First-principles data

| formula | space group | functional | remark | K_0 [GPa] |
|---|---|---|---|---|
| Sc5LaN6 | #164 | PBEsol | - | 190 |
| IrRuCaAs2 | #119 | PET-OMAD-S (machine-learned potential) | - | 91 |
| CoAuSn4 | P4/mmm | PBEsol | - | 89 |
| Rh2NbW5 | #115 | PET-OMAD-S (machine-learned potential) | - | 276 |
| InAl3PAsSb2 | #8 | PBEsol | - | 61 |
| FeNi4Ge3 | P4/mmm | PBEsol | - | 167 |
| SnCu2BeTe4 | #82 | MACE-MPA-0 (machine-learned potential) | - | 48 |
| GaIrSr2N | #123 | SevenNet-l3i5 (machine-learned potential) | - | 65 |
| Co5Mn | #189 | PBEsol | doubtful | 219 |
| Y2TeH4 | R-3m | MACE-MPA-0 (machine-learned potential) | - | 75 |
| W5Ti3 | #65 | PBEsol | - | 233 |
| Al7P3As4 | R3m | PET-OMAD-S (machine-learned potential) | - | 74 |